First-principles data

Ru3Pt5Al8 (Pm-3m) by PET-OMat-S (machine-learned potential) -> energy of mixing from RuAl and PtAl in the Pm-3m structure -78.21 meV/atom, Poisson's ratio (Hill average) 0.359